formula; symmetry; case; method; remark; result; experimental value
Cd3HgSe2Te2; Amm2, no. 38; -; HSE06; -; formation energy -0.56 eV/atom; -
Ta6TiRu; I4/mmm, no. 139; -; PET-MAD-S 1.6 (machine-learned potential); without LO-TO splitting; highest optical phonon frequency at Γ 215 cm⁻¹; -
Ga3Se2S; P3m1; at 8 GPa; rev-vdW-DF2; -; theoretical band gap 0.67 eV; -
Au2B2S2TeSe; C2, no. 5; -; r2SCAN+SOC; -; theoretical lowest direct band-gap energy E_dir 0.584 eV; -
Mn4Pt4Ni; I4/mmm; -; SevenNet-0 (machine-learned potential); not the ground state; "elastic stiffness c11 139.7 GPa; elastic stiffness c12 172.9 GPa; elastic stiffness c13 185.6 GPa; elastic stiffness c33 279.5 GPa; elastic stiffness c44 56.30 GPa"; -
MgPt2Ni; P4/mmm, no. 123; spin polarization neglected; HSEsol; -; theoretical band gap 0.00 eV; -
Ta2Cr2AlC3; P63/mmc; +1% biaxial strain in the (0001) plane; MGGAC; -; "density of electronic states g(E) within roughly 0.4 eV on either side of the Fermi level 0.235 states/eV per atom; spin polarization near EF -14.90 %; largest single-site spin moment (m_max) 1.939 μB"; -
BaMg2LaFe; P4/mmm; -; TM; -; density of electronic states g(E) within roughly 0.2 eV on either side of the Fermi level 0.904 states/eV per atom; -
Ti5Al11; P4mm, no. 99; uniaxial [110] strain of +3.6%; PBEsol; -; "density of electronic states g(E) within roughly 0.4 eV on either side of the Fermi level 0.493 states/eV per atom; ΔE vs. the undeformed cell 11.84 meV/atom; uniaxial normal stress (compression negative) 6.653 GPa"; -
Au3NbSeTe3; R3m; -; PBEsol; -; volume 28.9 Å^3/atom; -
CuInGeS4; I-4, no. 82; -; PET-OMAD-S+D3(BJ) (machine-learned potential); -; formation energy -0.52 eV/atom; -
Co4PdNi; Cm, no. 8; -; EAM (force field); -; bulk modulus 171 GPa; -
InGa2BSb4; R3m, no. 160; under an applied pressure of 1 GPa; HISS; -; density of electronic states g(E) within roughly 0.2 eV on either side of the Fermi level 0.028 states/eV per atom; -
MoPt7; P-6m2; -; r2SCAN; -; theoretical band gap 0.00 eV; -
Pd2Ni; I4/mmm, no. 139; ferromagnetic (101) planes stacked antiferromagnetically; PBEsol; -; net spin moment 0.00 μB per atom; -
FrKGaAgCl6; F-43m, no. 216; cell parameters taken from FrKScAgCl6; HSE06; -; "theoretical lowest direct band-gap energy E_dir 2.627 eV; median ħω of optical transitions 10.40 eV"; -
V2MoGe6; C222, no. 21; -; vdW-DF2; -; density of electronic states g(E) within roughly 0.2 eV on either side of the Fermi level 0.611 states/eV per atom; -
Y4InGaN2; P-6m2, no. 187; -; HSE06; -; bulk modulus 94 GPa; -
GeSi6C6Sn; R3m, no. 160; -; MACE-MPA-0 (machine-learned potential); -; volume 12.4 Å^3/atom; -
NiPd5Cd2; I4/mmm, no. 139; -; r2SCAN; -; formation energy -0.19 eV/atom; -
delafossite copper indium oxide; -; strained +3% in shear between [1-100] and [11-20]; HISS; doubtful; harmonic average of the effective mass of holes over crystal directions 2.095 m_e; -
As2Ge3S3Te3; R3m, no. 160; -; r2SCAN+rVV10; -; "mass density 5.363 g/cc; mean nearest-neighbor separation 2.652 Å; unit-cell parameter a 3.896 Å; c-axis length 59.84 Å; mean distance between the As site and its first-shell neighbors 2.776 Å"; -
dititanium monoxide (Ti2O); P4_2/mnm, no. 136; -; r2SCAN; -; "mass density 5.059 g/cc; mean nearest-neighbor separation 2.024 Å; unit-cell parameter a 4.955 Å; c-axis length 2.987 Å; ⟨dNN⟩ (Ti site, 3-fold coordination) 2.076 Å"; Ti2O (hexagonal, P-3m1): density = 5 g/cm³ (X-ray density)
H6InGaN2F6; Cm, no. 8; (001) biaxial strain, ε = +2%; PET-OMat-S+D3(BJ) (machine-learned potential); -; volume 10.4 Å^3/atom; -